α-GaN, Va$_\text{N}$–Mn$_\text{Ga}$, charge -1, spin 2, about C1 symmetry, nucleus: Mn with 3 N at 2.10 to 2.14 Å, part of the defect and with the most spin; HSE (remark: transition-metal guests' couplings missed their lab check; may be spin-contaminated; the orbital term is left out, and may be large); principal value of A(⁵⁵Mn) with the smallest absolute value: -96.0 MHz; principal value of A(⁵⁵Mn) with the second-largest magnitude: -120 MHz; ⁵⁵Mn principal hyperfine coupling constant (largest in magnitude): -132 MHz; core-polarization contribution to the ⁵⁵Mn isotropic hyperfine constant: -265 MHz